Calculated properties

Crystal & Symmetry & Case & Method & Remark & Vertical emission energy for radiative capture of an electron by the defect in charge state 0 [eV] & Vertical absorption energy for exciting an electron from the defect at charge -1 to the conduction band [eV] & Classical (Franck-Condon) emission energy for radiative hole capture at charge -1 [eV] & E_opt (vertical), hole photoionization to the valence band from charge 0 [eV] \\
\hline
α-quartz SiO2 & P3221 & C on O's site next to interstitial H, net spin 1 μB at charge 0 and 0 μB at charge -1 & HSE06 & such energies were too low in their lab check & 1.50 & 3.85 & 3.97 & 6.32 \\